Calculated properties

formula  space group  theory  result
TiSbS₂  R3̄m  DFT-r2SCAN  states at the Fermi level 0.49 per eV per atom
TlAgPuTe₃  Cmcm  r2SCAN+rVV10  field gradient Vzz (Tl) -3.02 ×10²¹ V/m²; field gradient's asymmetry (Tl) 0.57; field gradient Vzz (Ag) -2.34 ×10²¹ V/m²; field gradient's asymmetry (Ag) 0.48
LiPuCl₅  C2/c  r2SCAN+rVV10 shifted to the HSE06 gap  refractive index at long wavelengths 1.80; electronic permittivity 3.23; refractive index at 589 nm 1.86; birefringence at long wavelengths 0.068; birefringence at 589 nm 0.082; onset of direct absorption at 1 per μm 2.70 eV
ScGe₃  Pm3̄m  DFT-r2SCAN  plasma frequency 8.58 eV; rms Fermi velocity 10.0 ×10⁵ m/s; resistivity times mean free path 7.16 ×10⁻¹⁶ Ω m²
Sc₄CBi₂  I4/mmm  DFT-r2SCAN  states at Fermi level with spin-orbit coupling 0.71 per eV per atom
V₃Mo₄  R3̄  DFT-r2SCAN  interband ε2 (3 eV) 23; interband ε2 (5 eV) 16
ScPd₅Ga  P4/mmm  DFT-r2SCAN  quadrupole coupling size (Ga) 6.40 MHz; highest NQR line (Ga) 3.20 MHz
C₁₀H₁₂Cl₄MnN₂  P1̄  r2SCAN+rVV10  field gradient Vzz (Mn) 0.99 ×10²¹ V/m²; field gradient's asymmetry (Mn) 0.99; quadrupole coupling size (Mn) 7.94 MHz; highest NQR line (Mn) 2.10 MHz